NbV2Sn (Ama2) was studied in DFT-PBEsol, where its computed band gap Eg equals 0.0 eV. Within PBEsol+SOC, Co4Ni3Ir (P2/m) is found to have a computed band gap Eg of 0.0 eV. Within DFT-HSE06, stannite Cu2ZnGeS4 (+3% shear deformation between [001] and [100]) is found to have a computed band gap Eg of 1.7 eV. In the lab, unstrained Cu2ZnGeS4 (stannite, I-42m) shows a band gap of 2.25 eV (300 K, direct). Within BEEF-vdW, MnPtSe4 (C2/m) (remark: doubtful: it relaxed to a cell whose proportions differ from the given one's by over 8%) is found to have a computed band gap Eg of 0.1 eV. AgZnF3 (Pm-3m) was studied in MGGAC, where its computed band gap Eg equals 2.2 eV. cyclohexasulfur (S) (biaxial ε∥ = +0.75%, (0001) plane) was studied in HSE06+D3, where its computed band gap Eg equals 3.4 eV. As measured, unstrained S (orthorhombic, Fddd) has a band gap of 2.6 eV. Within TM, RuCo3Ag (R3m) (at 8 gigapascals) is found to have a computed band gap Eg of 0.0 eV. ordered PbS0.5Se0.25Te0.25 (I-42m) was studied in DFT-HSE06, where its computed band gap Eg equals 0.7 eV.